Task: estimate the r2SCAN ΔSCF on r2SCAN+rVV10 geometries result for an O atom (in C2H8NOSi; bonded to H and Si; accepting an H bond from O, donating an H bond to O) of the adsorbed product of the step O-SiH(NMe2)2* + H2O → O-SiH(NMe2)(OH)* + HNMe2 (earlier: SiH(NMe2)3 binds at O-H and loses NMe2 as HNMe2) on α-cristobalite SiO2 (101) with silanol number αOH = 4.9 nm⁻² (single silanols) (adsorption density 0.61 nm⁻²) (remark: its lab check passed, but had no case like this; the product may have lower forms).
Answer: O 1s BE (vs. E_vac of the adsorbate-free surface, one-point calibration to experiment) 538.36 eV, O 1s BE shift from the substrate signal 0.39 eV, initial-state contribution to the O 1s core-level shift relative to the substrate peak 0.01 eV and final-state (screening) contribution to the O 1s binding energy shift from the substrate line 0.38 eV